dissociation of adsorbed SiF into adsorbed F and Si on Ir(111) by harmonic transition-state theory on r2SCAN+rVV10//rev-vdW-DF2 (remark: the same calculation in rev-vdW-DF2 missed its lab check on barriers) -> log10 of the forward rate constant in s⁻¹ (200 °C) -11.0, log10 of the forward rate constant in s⁻¹ (300 °C) -6.8, log10 of the forward rate constant in s⁻¹ (400 °C) -3.9, log10 of the backward rate constant in s⁻¹ (300 °C, per site at unit coverages) 11.2
tantalum nitride (TaN) (P-6m2), WC-type structure, in tension along [0001], other stresses relaxed by r2SCAN (remark: past the first instability in r2SCAN) -> volume change (at 32.5% tensile strain) 27.7 %, volume change (at 35% tensile strain) 30.1 %, volume change (at 37.5% tensile strain) 32.0 %
zinc-blende indium phosphide (F-43m), In monovacancy (VIn), charge -2, spin 1/2, about C3v symmetry, nucleus: In with 4 P at 2.55 to 2.58 Å, 2.56 Å from the atom with the most spin, mean of 3 alike by DD-PBE0 on HSE06 geometries (remark: the isotropic part lacks core polarization) -> isotropic ¹¹⁵In hyperfine coupling a -83.2 MHz, axial ¹¹⁵In hyperfine coupling b (A∥ = a + 2b) -2.06 MHz
a-HfO2 (6.7 OH/nm²), reaction O-H* + HfCpCl3 → O-HfCl3* + CpH (HfCpCl3 = trichloro(cyclopentadienyl)hafnium) at a full inhibitor layer of (dimethylamino)trimethylsilane (bound by SiMe3(NMe2) + H* → SiC3H9* + C2H7N; 2.5 per nm²), 1.19 nm² cell, gas at 10 Pa by transition-state theory on optB88-vdW//r2SCAN+rVV10 (remark: not checked against measurements; one patch of a glass that a learned potential made; with estimated vibrations) -> log10 of the net rate per site in s⁻¹, ignoring competing reactions (150 °C) -10.8, log10 of the net rate per site in s⁻¹, ignoring competing reactions (250 °C) -9.1, log10 of the net rate per site in s⁻¹, ignoring competing reactions (350 °C) -8.0